Calculated properties

In₂PAs in P-4m2 was studied in LAK (remark: doubtful: it includes the strain energy of another functional's geometry), where its energy relative to the R3m order equals -0.850 meV/atom. Within DFT-r2SCAN, Ga₂PSb in F-43m is found to have an energy relative to the R3m order of 0.109 meV/atom. Al₂NP in P-4m2 (Pm order with 67% unlike pairs) was studied in MACE-MPA-0 (machine-learned potential), where its energy relative to the R3m order equals -59.51 meV/atom. Within PET-OMAD-S (machine-learned potential), MoSiC₂ in Pm (Pm order with 50% unlike pairs) is found to have an energy relative to the R3m order of -2.205 meV/atom. Within rVV10, TiSiC2 in Cm (Pm order with 50% unlike pairs) (remark: doubtful: it includes the strain energy of another functional's geometry) is found to have an energy relative to the R3m order of -0.027 meV/atom. Within DFT-PBE, GaAlAs₂ in Ima2 (remark: doubtful: it includes the strain energy of another functional's geometry) is found to have an energy relative to the R3m order of 0.408 meV/atom. Within MACE-MPA-0 (machine-learned potential), Zn₂SSe in P-4m2 is found to have an energy relative to the R3m order of -1.314 meV/atom. Within MACE-MPA-0 (machine-learned potential), GaAlP₂ in P-4m2 is found to have an energy relative to the R3m order of -1.437 meV/atom. Y₃Sc₄N₇ in R-3m (R-3m order with 43% unlike pairs) was studied in HSEsol (remark: doubtful: it includes the strain energy of another functional's geometry), where its energy relative to the R3m order equals -1.526 meV/atom. Within DFT-PBEsol, ZnSnN₂ in Ima2 is found to have an energy relative to the R3m order of -50.18 meV/atom.